Simulation summary

With r2SCAN molecular dynamics, we obtain for the recoil ejection of H from the surface of Si(110), with one H on each top Si atom (kick 50° from the outward normal at a random open azimuth to the H atom, which has 1 H-Si bond to the surface and is outermost, 1.25 nm² cell at 0 K, one trajectory after a recoil of 4.133 eV) an atomic-sphere magnetic moment of the H at t = 3.42 fs of 0.00 μ_B, an atomic-sphere magnetic moment of the H at t = 10.81 fs of 0.33 μ_B, an atomic-sphere magnetic moment of the H at t = 30.18 fs of 0.37 μ_B, an atomic-sphere magnetic moment of the H at t = 50.49 fs of 0.38 μ_B and an atomic-sphere magnetic moment of the H at t = 79.04 fs of 0.38 μ_B.